[r²SCAN+rVV10] Cs3Sc3Hf2S10 (Cm): theoretical band gap = 1.99 eV
[a calculation of effective masses (r²SCAN on HSE06's structure, without spin-orbit coupling)] Cu3Ga5As2Se6 (P-42m): mean hole mass = 0.81 mₑ, density-of-states mass of the electrons = 0.07 mₑ, electron mass in the lightest direction = 0.07 mₑ, electron mass in the heaviest direction = 0.08 mₑ, electrons' distance to the next band at their edge = 1.41 eV, density-of-states mass of the holes = 2.00 mₑ
[r²SCAN] Sc3CBi (Pm-3m): resistivity at 300 K of a square wire 8 nm wide in r2SCAN = 51.6 μΩ cm
[r²SCAN+rVV10] BaTi(PO4)2 (C2/m): net magnetic moment = 0.00 μB per atom
[rev-vdW-DF2] Hf2PtSi (Amm2): volume = 18.1 Å³ per atom
[PBEsol with the coupling to phonons] YRh6Si3P (P-6m2): Sommerfeld coefficient γ = 9.06 mJ/(mol K²)
[r²SCAN+rVV10] elpasolite Cs2KAlF6 (Fm-3m): volume = 17.0 Å³ per atom
[r²SCAN] Ca3Pd2PtP3 (P-62m): net magnetic moment = 0.00 μB per atom
[r²SCAN] NaMg2Pd2Pt (P-3m1): density = 8.29 g/cm³, energy above competing phases = 89 meV/atom, cohesive energy = 3.58 eV/atom, states at Fermi level = 0.21 per eV per atom
[r²SCAN+rVV10 with independent particles and r²SCAN+rVV10's gap, where absorption reaches 1 per μm] orthorhombic InS (Pnnm) (remark: by direct transitions alone, 0.60 eV above the indirect gap): photon energy at which absorption reaches 1 per μm = 2.01 eV
[r²SCAN+rVV10] Bi2S3 (P-3m1) (remark: without LO-TO splitting): highest zone-center phonon frequency = 271 cm⁻¹
[r²SCAN] Tl2TiF6 (P-3m1): volume = 16.1 Å³ per atom
[r²SCAN] Th2Te4O11Cl2 (P-1): electronic permittivity = 4.08
[GGA-PBE] CeThSi4 (P6/mmm): formation energy = -0.64 eV per atom
[HSE] beta-AuSe: theoretical least direct gap = 1.33 eV
[HSE] Ba2Cu2HgO4 (C2/m): theoretical least direct gap = 3.01 eV
[HSE] LiZn2InS4 (I-42m): formation energy = -1.02 eV per atom
[r²SCAN+rVV10] MgMoO4 (C2/c): net magnetic moment = 0.00 μB per atom
[r²SCAN+rVV10] K2VF7 (Pmmn): formation energy = -3.07 eV per atom
[r²SCAN] LiPdBe2 (Fm-3m): density = 5.09 g/cm³, states at Fermi level = 0.298 per eV per atom
[harmonic phonons (r²SCAN+U, with PBEsol+U's Born charges)] fresnoite-type Na2VO(P2O7): lowest optical phonon at Γ (negative if imaginary) by r2SCAN+U = -38 cm⁻¹, highest phonon at Γ without the LO shift by r2SCAN+U = 1224 cm⁻¹, lowest phonon among the waves that double the cell (negative if imaginary) by r2SCAN+U = -113 cm⁻¹, most imaginary phonon (negative, or 0 if there is none) by r2SCAN+U = -113 cm⁻¹, top of the phonon spectrum by r2SCAN+U = 1270 cm⁻¹
[r²SCAN+rVV10] ordered BaGe0.5Si0.5 (Amm2): highest plasma frequency = 2.39 eV, ratio of the highest to the middle plasma frequency = 1.7
[r²SCAN, at 300 K with vibrations] Na2Sr2PbO5 (P-1): volume at 300 K with vibrations by r2SCAN = 15.46 Å³ per atom
[r²SCAN+rVV10] Rb2LiVO4 (Cmc2_1): net magnetic moment = 0.00 μB per atom
[r²SCAN+rVV10] Sn2SeS3 (R-3m): density = 4.71 g/cm³, energy above competing phases = 8 meV/atom, cohesive energy = 3.64 eV/atom
[r²SCAN] double perovskite Ba2ScTaO6 (Fm-3m): bulk modulus = 163 GPa, shear modulus = 103 GPa, Young's modulus = 255 GPa
[r²SCAN+rVV10] RaPdO2 (Cmcm): density = 8.28 g/cm³, energy above competing phases = -14 meV/atom, cohesive energy = 4.71 eV/atom
[r²SCAN] ZnBeSi2O6 (R-3): electronic permittivity = 2.42
[a calculation of effective masses (r²SCAN on HSE06's structure, without spin-orbit coupling)] KBeAs (P4/nmm): hole mass in the lightest direction = 0.27 mₑ, hole mass in the heaviest direction = 30.16 mₑ, holes' distance to the next band at their edge = 0.00 eV, electrons' least distance to the next band, among the states near their edge = 0.00 eV, holes' least distance to the next band, among the states near their edge = 0.00 eV, mean mass of the heavier carrier in r2SCAN = 0.40 mₑ
[r²SCAN] CaTl3 (I4/mmm): formation energy = -0.26 eV per atom
[r²SCAN] Lu2NiPd (R-3m): volume = 18.8 Å³ per atom
[r²SCAN] KGeSiH (P6_3mc): theoretical Kane energy of the transition across the least direct gap = 13.64 eV, theoretical height of the onset of absorption above the band gap = 0.19 eV